{"compound": "the reaction CH3NH* → CH2NH* + H* on Si-terminated MnP-type RhSi(011) (axes b < a < c)", "method": "optB88-vdW//rev-vdW-DF2", "remark": "not checked against measurements", "energy of reaction with all species adsorbed separately [eV]": 0.67}
{"compound": "α-cristobalite SiO2(101) with 4.9 single silanols per nm²", "system": "reaction O-GaEt2* + NH3 → O-GaEt(NH2)* + C2H6 (co-reactant's ligand exchange; following O-H* + GaEt3 → O-GaEt2* + C2H6; the grafted Ga is bonded to one O and one OH of the surface), 1.63 nm² cell", "method": "r2SCAN+rVV10", "Bader charge on the reacting O atom in the transition state [e]": -1.53, "Bader charge on the reacting Ga atom in the transition state [e]": 1.61, "Bader charge on the reacting C atom in the transition state [e]": -0.41, "Bader charge on the reacting N atom in the transition state [e]": -1.20}